- clean InP(110) surface after uptake of 16.3 Br atoms/nm², cell area 1.47 nm²: r²SCAN+rVV10 (remark: a lower structure may exist; a rebuilt layer, which a real surface needn't reach; from a provisional projection) initial mean ICOHP of intact P–In backbonds, surface P later bonded to 1 added Br -4.34 eV, back-bond strength as mean ICOHP after modification, intact P–In bonds of surface P bonded to 1 added Br -4.33 eV